transition-state theory on optB88-vdW//r2SCAN+rVV10 predicts that tricarbonyl(cycloheptatriene)molybdenum adsorbed on a full inhibitor layer of acetic acid (bound by AcOH + OH* → C2H3O2* + H2O; 5.4 per nm²), less one molecule per cell, on amorphous Al2O3 with 7.2 OH/nm² (1.11 nm² cell, gas at 10 Pa) (remark: not checked against measurements; one patch of a glass that a learned potential made; the reference layer relaxed to a lower form; the slab has a lower form; with estimated vibrations) has a log10 of the equilibrium fractional coverage by the intact molecule at 250 °C, ignoring reactions of -4.6.

transition-state theory on r2SCAN+rVV10 gives tricarbonyl(1,3-cyclohexadiene)ruthenium adsorbed on a full inhibitor layer of aniline (bound by aniline → C6H6N* + ½ H2; 1.9 per nm²), less one molecule per cell, on bare Ru(0001) (1.57 nm² cell, gas at 10 Pa) (remark: not checked against measurements; with estimated vibrations) a log10 of the equilibrium fractional coverage by the intact molecule at 250 °C, ignoring reactions of 0.0.

transition-state theory on r2SCAN+rVV10 predicts that tricarbonyl(trimethylenemethane)ruthenium adsorbed on a full inhibitor layer of (dimethylamino)trimethylsilane (bound by SiMe3(NMe2) + H* → SiC3H9* + C2H7N; 2.8 per nm²) on Cu native-oxide surrogate, Cu2O(100) with 5.6 bridging OH per square nanometer (1.43 nm² cell, gas at 10 Pa) (remark: not checked against measurements; with estimated vibrations) has a log10 of the equilibrium fractional coverage by the intact molecule at 250 °C, ignoring reactions of -11.3.

transition-state theory on r2SCAN+rVV10 gives p-toluidine adsorbed on amorphous SiO2 with 4.1 OH/nm² (1.45 nm² cell, gas at 10 Pa) (remark: not checked against measurements; one patch of a glass that a learned potential made; the slab has a lower form) a log10 of the equilibrium fractional coverage by the intact molecule at 250 °C, ignoring reactions of -4.2.

transition-state theory on r2SCAN+rVV10 predicts that H2 adsorbed on a full inhibitor layer of (dimethylamino)trimethylsilane (bound by SiMe3(NMe2) → SiC5H14N* + ½ H2; 2.0 per nm²) on clean Mo(110) (1.54 nm² cell, gas at 10 Pa) (remark: this method missed its lab check on layers' densities and losses) has a log10 of the equilibrium fractional coverage by the intact molecule at 250 °C, ignoring reactions of -7.7.

transition-state theory on optB88-vdW//r2SCAN+rVV10 gives bis(tert-butylimido)bis(dimethylamido)molybdenum adsorbed on a full inhibitor layer of aniline (bound by aniline → C6H6N* + ½ H2; 4.5 per nm²) on bare TiN(100) surface (1.78 nm² cell, gas at 10 Pa) (remark: not checked against measurements; its electronic state is in doubt; with estimated vibrations) a log10 of the equilibrium fractional coverage by the intact molecule at 250 °C, ignoring reactions of -7.6.

transition-state theory on optB88-vdW//r2SCAN+rVV10 predicts that tetrakis(dimethylamido)hafnium adsorbed on a full inhibitor layer of benzaldehyde (bound by benzaldehyde → C7H5O* + ½ H2; 2.0 per nm²) on clean W(110) (1.48 nm² cell, gas at 10 Pa) (remark: not checked against measurements; with estimated vibrations) has a log10 of the equilibrium fractional coverage by the intact molecule at 250 °C, ignoring reactions of -9.7.

transition-state theory on rev-vdW-DF2//r2SCAN+rVV10 predicts that bis(dimethylamino)dimethylsilane adsorbed on bare Cu(111) (0.88 nm² cell, gas at 10 Pa) (remark: this method missed its lab check on desorption) has a log10 of the equilibrium fractional coverage by the intact molecule at 250 °C, ignoring reactions of -8.8.

transition-state theory on rev-vdW-DF2//r2SCAN+rVV10 gives H2O adsorbed on a full inhibitor layer of methanesulfonic acid (bound by MeSO3H + OH* → CH3SO3* + H2O; 4.2 per nm²) on amorphous HfO2 with 6.7 OH/nm² (1.19 nm² cell, gas at 10 Pa) (remark: r2SCAN+rVV10 missed its lab check on layers' densities and losses; one patch of a glass that a learned potential made) a log10 of the equilibrium fractional coverage by the intact molecule at 250 °C, ignoring reactions of -5.0.

transition-state theory on r2SCAN+rVV10 gives H2 adsorbed on hydroxylated monoclinic ZrO2(-111), with 4.5 bridging OH per nm², carrying the product of O-H* + Ru(EtCp)2 → O-Ru(EtCp)* + EtCpH (1.33 nm² cell, gas at 10 Pa) (remark: not checked against measurements; the precursor's own reaction is doubtful) a log10 of the equilibrium fractional coverage by the intact molecule at 250 °C, ignoring reactions of -9.3.

transition-state theory on HSE06-D3(BJ)//r2SCAN+rVV10 predicts that MoO2Cl2 adsorbed on a full inhibitor layer of (dimethylamino)trimethylsilane (bound by SiMe3(NMe2) + H* → SiC3H9* + C2H7N; 2.0 per nm²), less one molecule per cell, on β-Si3N4(0001) with 6.0 OH and 6.0 NH per nm² (1.50 nm² cell, gas at 10 Pa) (remark: not checked against measurements; the slab has a lower form; with estimated vibrations) has a log10 of the equilibrium fractional coverage by the intact molecule at 400 °C, ignoring reactions of -6.4.